monoclinic HfO2 (space group P21/c), interstitial Hf, net spin 1 μB at charge +1 and 0 μB at charge 0, in a metastable form at charge +1 by HSE06 → mass-weighted atomic displacement between the relaxed +1 and 0 charge states 3.13 amu^½ Å, maximum ionic displacement between the +1 and 0 charge states 0.15 Å